DFT results

| Formula | Case | Theory | Remark | Result |
|---|---|---|---|---|
| bare iridium (111) substrate | band of the skeletal bend at CH bonded to two C and Ir (mixed with the bend of CH bonded to two C and Ir; skeletal bend at Ir bonded to two C and 9 Ir; the highest in wavenumber of 4 such; 2 modes per cell) at the reacting site after the step RuCp2 → Ru(C5H5)* + C5H5*, 1.0 nm² surface cell | rev-vdW-DF2 | not checked against measurements; the product may have lower forms | out-of-plane IR intensity per cell 0.0 km/mol |
| α-cristobalite SiO2(101) with 4.9 single silanols per nm² | band of the Ru-O stretch of OH bonded to Ru (mixed with the Ru-O stretch of O bonded to Ru and Si; one mode per cell) at the reacting site after the step O-Ru(C5H5)* + H2O + H2O → O-Ru(OH)* + CpH + H2O (earlier: RuCp2 binds at O-H and loses Cp as CpH), 1.6 nm² cell | rev-vdW-DF2 | not checked against measurements; the product may have lower forms; less sure, as it couples to atoms that were held | out-of-plane IR intensity per cell 4.9 km/mol |
| Ge(100)-(2×1), with one OH and one H on each dimer, and every OH on the same side of the row | band of the umbrella of CH3 bonded to N (3 modes per cell) at the reacting site after the step O-H* + Hf(NEtMe)4 → O-Hf(NEtMe)3* + HNEtMe, 1.3 nm² cell | DFT-PBEsol | not checked against measurements; the product may have lower forms | out-of-plane IR intensity per cell 0.2 km/mol |
| H–Si(100)(2×1) with one Si–H bond per dimer atom | band of the skeletal bend at N bonded to two C and Hf (mixed with the symmetric N-C stretch of CH2 bonded to C and N; rock of CH3 bonded to C; the highest in wavenumber of 3 such; one mode per cell) at the reacting site after the step Si-H* + Hf(NEt2)4 → Si-Hf(NEt2)3* + HNEt2, 1.2 nm² surface cell | DFT-PBEsol | not checked against measurements; the product may have lower forms | out-of-plane IR intensity per cell 0.0 km/mol |
| hydroxylated alpha-Al2O3 (0001) carrying 15.3 × 10¹⁴ bridging OH/cm² | band of the Al-O stretch of OH bonded to two Al (one mode per cell) at the reacting site after the step O-SiMe3* + AlMe3 → O-AlMe2* + SiMe4 (earlier: SiMe3(NMe2) binds at O-H and loses NMe2 as HNMe2), 1.4 nm² surface cell | DFT-PBEsol | not checked against measurements; the product may have lower forms; less sure, as it couples to atoms that were held; rough, from few k-points | in-plane infrared intensity Ix + Iy per cell 400 km/mol |
| bare ruthenium (0001) substrate | band of the antisymmetric Ru-O stretch of O bonded to three Ru (3 modes per cell) at the reacting site after the step RuO4 → RuO3* + O*, 1.0 nm² surface cell | DFT-PBEsol | not checked against measurements; the product may have lower forms | out-of-plane IR intensity per cell 0.4 km/mol |
| β-Si3N4(0001) with 6.0 NH2 and 6.0 NH per nm² | band of the N-H stretch of hydrogen-bonded NH2 bonded to Hf and Si (one mode per cell) at the reacting site before the step N-HfCl3* + NH3 → N-HfCl2(NH2)* + HCl (earlier: HfCl4 binds at N-H and loses Cl as HCl), 1.5 nm² cell | rev-vdW-DF2 | not checked against measurements | out-of-plane IR intensity per cell 29 km/mol |
| bare molybdenum (110) substrate | band of the skeletal bend at C bonded to three C and Ru (the 2nd highest in wavenumber of 3 such; 2 modes per cell) at the reacting site after the step Ru(dmbd)(CO)3 → Ru(dmbd)(CO)2* + CO* (dmbd = 2,3-dimethylbutadiene), 1.1 nm² surface cell | DFT-PBEsol | not checked against measurements; the product may have lower forms | out-of-plane IR intensity per cell 1.1 km/mol |
| a-InGaZnO4 surface at a coverage of 6.9 OH/nm² | band of the C-N stretch of NH bonded to C and Si (mixed with the rock of CH3 bonded to C; Si-N stretch of NH bonded to C and Si; one mode per cell) at the reacting site before the step O-SiH2(NHtBu)* + H2O → O-SiH2(OH)* + tBuNH2 (earlier: SiH2(NHtBu)2 binds at O-H and loses NHtBu as tBuNH2), 1.2 nm² surface cell | r2SCAN+rVV10 | not checked against measurements; one small patch, and a learned potential made the glass | out-of-plane IR intensity per cell 7.7 km/mol |
| bare Rh(111) | band of the symmetric Rh-C stretch of CH3 bonded to three Rh (one mode per cell) at the reacting site after the step InMe3 → InMe2* + Me*, 1.0 nm² cell | DFT-PBEsol | not checked against measurements; the product may have lower forms | out-of-plane IR intensity per cell 0.1 km/mol |
| hydroxylated (-111) surface of monoclinic HfO2 with 2.3 terminal OH/nm² and 2.3 bridging OH/nm² | band of the bend of CH bonded to two C and Hf (the 2nd highest in wavenumber of 6 such; 2 modes per cell) at the reacting site after the step O-H* + HfCp2Cl2 → O-Hf(C5H5)2Cl* + HCl, 1.3 nm² surface cell | rev-vdW-DF2 | not checked against measurements; the product may have lower forms | out-of-plane IR intensity per cell 0.1 km/mol |
| bare copper (111) substrate | band of the bend of CH bonded to two C and Ru (mixed with the C-C stretch of CH bonded to two C and Ru; the 3rd highest in wavenumber of 6 such; 2 modes per cell) at the reacting site after the step RuCp2 → Ru(C5H5)* + C5H5*, 0.9 nm² surface cell | DFT-PBEsol | not checked against measurements; the product may have lower forms | out-of-plane IR intensity per cell 0.3 km/mol |
| bare cobalt (0001) substrate | band of the skeletal bend at CH bonded to two C and Co (mixed with the Co-C stretch of CH bonded to two C and Co; the lower in wavenumber of 2 such; one mode per cell) at the reacting site after the step aniline → NHPh* + H* (aniline dissociates at a bond to H), 0.8 nm² surface cell | DFT-PBEsol | not checked against measurements; the product may have lower forms | out-of-plane IR intensity per cell 0.0 km/mol |
| bare tungsten (110) substrate | band of the C-C stretch of CH3 bonded to C (mixed with the wag of CH2 bonded to C and Ru; rock of CH2 bonded to C and Ru; the higher in wavenumber of 2 such; one mode per cell) at the reacting site after the step Ru(dmbd)(CO)3 → Ru(dmbd)(CO)2* + CO* (dmbd = 2,3-dimethylbutadiene), 1.1 nm² surface cell | rev-vdW-DF2 | not checked against measurements; the product may have lower forms | out-of-plane IR intensity per cell 0.0 km/mol |